Computed values

| compound | space group | theory | volume [Å³/atom] |
|---|---|---|---|
| SrPtCuAl5 | Imm2 | r²SCAN | 18.4 |
| FePt3Ga | C2/c | r2SCAN+rVV10 | 14.4 |
| RhAl2 | P-62m | PET-OMat-S (machine-learned potential) | 14.6 |
| Au4Cu3In | Fmmm | r²SCAN | 15.8 |